Computed values

Within one-shot HSE06 on r2SCAN+rVV10 orbitals and geometries, a vacuum-separated HfO2 (100) slab containing 6 cation layers and constructed from the monoclinic structure (space group P21/c) (1 H2O(ads) per side per cell, cell area 27 Å²) (remark: not checked against measurements; sensitive to the arrangement of H) is found to have a ΔIP vs. bare film (bulk VBM reference, mean of both surfaces) of -1.00 eV.